AlAsGaN (space group R3m); r2SCAN; density of states within about 0.2 eV of the Fermi energy 0.113 states/eV per atom
Au3Co2In3 (space group P3m1), -1.5% uniaxial strain along [0001]; r2SCAN+rVV10; density of states within about 0.2 eV of the Fermi energy 0.508 states/eV per atom; spin polarization around the Fermi energy -24.79 %; maximum site-projected spin moment 2.051 μ_B
ordered Hf0.5Zr0.5 (space group P-6m2), at 4.5 GPa; r2SCAN; density of states within about 0.2 eV of the Fermi energy 0.740 states/eV per atom
corundum-type Ti2O3 (space group R-3c); LDA (VWN) (remark: doubtful); density of states within about 0.2 eV of the Fermi energy 0.412 states/eV per atom
F2HfMoO4 (space group Pmmm); PBE; density of states within about 0.2 eV of the Fermi energy 0.244 states/eV per atom
MoNb (space group Pm-3m); PBE; density of states within about 0.2 eV of the Fermi energy 0.595 states/eV per atom; average Fermi velocity 8.262 10⁵ m/s; arithmetic mean of the Voigt and Reuss shear moduli 80.66 GPa; VRH Young's modulus 215.3 GPa; direction-averaged ωp 8.227 eV; direction-averaged ρλ 6.441 10⁻¹⁶ Ω m²
TiNbRu2 (space group P4/mmm), -0.75% uniaxial strain along [110]; r2SCAN; density of states within about 0.2 eV of the Fermi energy 0.703 states/eV per atom; average Fermi velocity 3.709 10⁵ m/s; strain energy per atom 0.726 meV per atom; uniaxial stress (+ tensile, − compressive) -1.772 GPa
LuO6SeTi (space group P312); r2SCAN (remark: doubtful: the average over energy may be far from the value at the Fermi level itself, and can even change the other way); density of states within about 0.2 eV of the Fermi energy 0.494 states/eV per atom
Ba2NbO6Sn (space group P4/mmm), at 10 GPa; PBE; density of states within about 0.2 eV of the Fermi energy 0.318 states/eV per atom
Al2Ga (space group P-3m1); WC; density of states within about 0.2 eV of the Fermi energy 0.384 states/eV per atom; average Fermi velocity 13.62 10⁵ m/s
CGePb2 (space group Pmn2_1); PW91; density of states within about 0.2 eV of the Fermi energy 0.124 states/eV per atom
GeNi3PtSi3 (space group Pm), +1% biaxial strain in the (001) plane; PBE; density of states within about 0.2 eV of the Fermi energy 0.291 states/eV per atom; strain energy per atom 2.084 meV per atom; mean in-plane normal stress in the tension-positive convention 2.366 GPa
NbTi9 (space group P-6m2), at 5 GPa; PBEsol; density of states within about 0.2 eV of the Fermi energy 1.200 states/eV per atom
AlCNbTi (space group P-6m2); PBE; density of states within about 0.2 eV of the Fermi energy 0.338 states/eV per atom
Al2CuRu (space group P4/mmm); PBEsol; density of states within about 0.2 eV of the Fermi energy 0.298 states/eV per atom; average Fermi velocity 6.629 10⁵ m/s; arithmetic mean of the Voigt and Reuss shear moduli 90.89 GPa; VRH Young's modulus 231.6 GPa; stiffness matrix element C11 267.0 GPa; stiffness matrix element C12 126.1 GPa
GeSi3Sn2 (space group Imm2), -1% biaxial strain in the (001) plane; PBE (remark: doubtful); density of states within about 0.2 eV of the Fermi energy 0.110 states/eV per atom
Pb2NbSnO6 (space group I4/m), on the lattice of Ba2NbSnO6; WC; density of states within about 0.2 eV of the Fermi energy 0.160 states/eV per atom
B2 CoGa (space group Pm-3m); LDA; density of states within about 0.2 eV of the Fermi energy 0.618 states/eV per atom; average Fermi velocity 2.624 10⁵ m/s
S6SnTaTi (space group P3m1), at 4 GPa; PBE; density of states within about 0.2 eV of the Fermi energy 0.260 states/eV per atom
W7Mo (space group C2/m), +1.2% biaxial strain in the (001) plane; PBEsol; density of states within about 0.2 eV of the Fermi energy 0.494 states/eV per atom; strain energy per atom 7.823 meV per atom; mean in-plane normal stress in the tension-positive convention 6.512 GPa
C2NiY (space group Amm2), on the lattice of LaNiC2; r2SCAN; density of states within about 0.2 eV of the Fermi energy 0.290 states/eV per atom; average Fermi velocity 4.191 10⁵ m/s
CHg2Na2Se (space group P-6m2); vdW-DF-cx (remark: doubtful: it relaxed to a cell whose proportions differ from the given one's by over 8%); density of states within about 0.2 eV of the Fermi energy 0.354 states/eV per atom
rock-salt yttrium monosulfide; revPBE; density of states within about 0.2 eV of the Fermi energy 0.447 states/eV per atom; average Fermi velocity 8.909 10⁵ m/s
Co2Fe4NiPt (space group Amm2), -3.6% uniaxial strain along [100]; PBE; density of states within about 0.2 eV of the Fermi energy 0.756 states/eV per atom; spin polarization around the Fermi energy -59.46 %; maximum site-projected spin moment 2.719 μ_B